Crystal	System	Theory	Remark	Result
Ni substituting for Al at the Σ3 (112)[1-10] symmetric tilt grain boundary in CsCl-type NiAl	4.98 solute atoms per nm²	r²SCAN	the solute changed the boundary's structure	shortest Ni-Al distance 2.39 Å; shortest Ni-Ni distance 2.47 Å; Bader charge of the Ni solute -0.73 e; expansion normal to the boundary, relative to the clean one -0.13 Å
Σ5 (310)[001] symmetric tilt GB in CsCl-type RuAl with Ni on Al sites	1.18 solute atoms per nm²	r²SCAN	-	shortest Ni-Al distance 2.35 Å; shortest Ni-Ru distance 2.57 Å; Bader charge of the Ni solute -0.39 e; expansion normal to the boundary, relative to the clean one -0.04 Å
Ni on the Al site at the Σ5 (210)[001] symmetric tilt grain boundary of L1_2 Al3Sc	0.89 solute atoms per nm²	r²SCAN	-	shortest Ni-Al distance 2.40 Å; expansion normal to the boundary, relative to the clean one -0.10 Å
Ni substituting for Al at the (101)[010] symmetric tilt grain boundary in θ-CuAl2	4.34 solute atoms per nm²	r²SCAN	a lower structure of the clean boundary exists	shortest Ni-Al distance 2.36 Å; shortest Ni-Cu distance 2.44 Å; Bader charge of the Ni solute -2.09 e; expansion normal to the boundary, relative to the clean one -0.12 Å